Calculated properties

compound & space group & theory & ΔHf [eV per atom] \\
\hline
Ti2AlN & R-3m & r²SCAN+rVV10 & -1.27 \\